{"formula": "IrCo", "sg": "No. 141", "case": "(112) face", "xc": "r2SCAN", "electron work function [eV]": 5.2}
{"formula": "Al20Gd11SbO48", "sg": "No. 22", "case": "(010) face", "xc": "r2SCAN", "remark": "may be polar", "surface energy σ [J m⁻²]": 1.9}
{"formula": "Al2Ta3C", "sg": "No. 213", "case": "(111) face", "xc": "r2SCAN", "surface energy σ [J m⁻²]": 2.6}
{"formula": "Cs3IO5", "sg": "No. 63", "case": "(110) face", "xc": "r2SCAN", "surface energy σ [J m⁻²]": 0.3}
{"formula": "Ac2PbI2", "sg": "No. 164", "xc": "r2SCAN+rVV10", "bulk modulus [GPa]": 21}
{"formula": "Ti2Mn3Ge", "sg": "P63/mmc", "case": "(11-22) surface", "xc": "r2SCAN", "surface energy σ [J m⁻²]": 1.8}
{"formula": "Co2NdB2", "sg": "No. 139", "case": "(100) face", "xc": "learned potential, on a structure that it relaxed and DFT didn't", "E_ads of CO (MLIP energy and geometry, no DFT relaxation) [eV]": -1.87}
{"formula": "CdK4As2", "sg": "No. 166", "case": "(0001) face", "xc": "r2SCAN+rVV10", "surface energy σ [J m⁻²]": 0.2}
{"formula": "Cu3Au-type Rh3Hf", "xc": "r2SCAN", "formation energy per atom [eV per atom]": -0.8}
{"formula": "ordered W0.5Mo0.5O3", "sg": "No. 38", "xc": "r2SCAN", "calculated energy band gap [eV]": 1.9}
{"formula": "Ga2AuZr", "sg": "No. 123", "case": "(111) face", "xc": "r2SCAN", "electron work function [eV]": 4.2}
{"formula": "MgAg2SiSe4", "sg": "No. 7", "xc": "r2SCAN+rVV10", "modulus of rigidity [GPa]": 14, "Young's modulus [GPa]": 37}
{"formula": "Al2ScB6", "sg": "No. 55", "xc": "r2SCAN", "bulk modulus [GPa]": 195}
{"formula": "CrBF5", "sg": "No. 15", "xc": "HSE06", "calculated energy band gap [eV]": 4.3}
{"formula": "VMgO3", "sg": "No. 63", "case": "transition: Néel", "xc": "HSE06 fit to orders", "T_N^MF (HSE06, energy mapping) [K]": 12, "HSE06 Weiss constant from a fit to ordered spin states [K]": 8, "spin-wave bandwidth (HSE06, total-energy mapping) [meV]": 13, "magnon speed from a fit to HSE06 energies of magnetic configurations [km/s]": 0.9}
{"formula": "Al12Mg16Sr", "sg": "No. 217", "case": "interstitial hydrogen", "xc": "r2SCAN", "binding energy of a single interstitial H atom [eV]": -0.30, "volume occupied by a single inserted H atom [Å^3]": 3.1, "change in total magnetic moment of the cell on adding one H atom [Bohr magnetons]": 0.00}
{"formula": "LiCrMo2O8", "sg": "P-1", "case": "(001) surface", "xc": "r2SCAN+U", "surface energy σ [J m⁻²]": 0.5}
{"formula": "tetragonal BaNi2As2", "sg": "I4/mmm", "xc": "r2SCAN", "bulk modulus [GPa]": 70}
{"formula": "MnTe", "sg": "F-43m", "xc": "r2SCAN+rVV10", "magnetic moment per atom [μB/atom]": 0.0}
{"formula": "ZnSc3N", "sg": "No. 221", "case": "(210) face", "xc": "r2SCAN", "surface energy σ [J m⁻²]": 1.8}
{"formula": "PrAu2Si2", "sg": "I4/mmm", "xc": "r2SCAN", "density [g/cc]": 10.22, "decomposition energy ΔE_d (compound minus competing phases) [meV per atom]": -31, "D(E_F) [per eV per atom]": 0.23}
{"formula": "Hf4AcN6", "sg": "No. 63", "xc": "r2SCAN", "formation energy per atom [eV per atom]": -1.9}
{"formula": "La5Ir2", "sg": "C2/c", "xc": "r2SCAN", "remark": "the magnetic order is undecided", "magnetic moment per atom [μB/atom]": 0.1}
{"formula": "Sn2Sc6O", "sg": "No. 164", "xc": "r2SCAN+rVV10", "density [g/cc]": 4.89, "decomposition energy ΔE_d (compound minus competing phases) [meV per atom]": -1, "atomisation energy per atom [eV per atom]": 5.09, "D(E_F) [per eV per atom]": 0.57}